| crystal | space group | system | method | remark | result |
|---|---|---|---|---|---|
| tetragonal Cs4 O4 Ru1 | I4/m, No. 87 | (100) facet, slab thickness = 12.8 Å | DFT-PBEsol | not the ground state | E_surf 0.33 J m-2 |
| monoclinic Mg1 Mo2 O8 Zn1 | P2, No. 3 | - | DFT-PBEsol | - | mixing enthalpy with respect to P2/c ZnMoO₄ and P2/c MgMoO₄ -0.615 meV/atom |
| rhombohedral Hf3 N7 Nb2 Zr2 | R3m, No. 160 | Bi on the Nb site (site 2 of 2), with 16.7% bismuth | DFT-r2SCAN | - | cell length a 3.200 Å; unit-cell edge length c 55.93 Å; average distance from the dopant site to its 6 nearest neighbors 2.476 Å; ΔV/V (per-atom volumes) 2.925 % |
| WMoS3Se | Pmn21 | sheet, 3 layers | r2SCAN+rVV10 | doubtful | conduction band minimum below the vacuum level 4.88 eV |
| Y3RhSi3 | P-1 | Bi substituting for Si (next to 1 Rh, 1 Si and 7 Y), 1 in 12 | optB88-vdW | doubtful: it includes the strain energy of another functional's geometry | substitution energy 0.91 eV |
| Mg2Sc2Ag3 | R-3m | (0001) surface, 21.3 Å film | DFT-HSE06 | - | calculated electronic band gap 0.00 eV |
| tetragonal Co1 Mo2 Ni1 | I4/mmm, No. 139 | neutral interstitial B, simulation box of 32 atoms | DFT-r2SCAN | - | displacement d_max of the most displaced host atom 0.216 Å |
| tetragonal As2 Ba5 Bi1 | I4/mcm, No. 140 | neutral Ba vacancy (4-fold site), 32-atom host supercell, chemical potentials taken from the elemental phases | PET-MAD-S 1.6 (machine-learned potential) | - | energy of formation 1.13 eV |